Calculated properties

crystal & case & method & breaking Ir-C bond distance at the TS [Å] & magnitude of the TS imaginary frequency with the slab atoms held fixed [cm-1] & q$_{Bader}$(ads) at the TS [e] & ZPE correction to the forward barrier [eV] \\
\hline
reaction IrCp(CO)2* → IrCp(CO)* + CO* on Ir(111) precovered with 7.4 O per nm² & 1.61 nm² of surface per periodic cell & rev-vdW-DF2 & 2.74 & 6 & 0.30 & 0.01 \\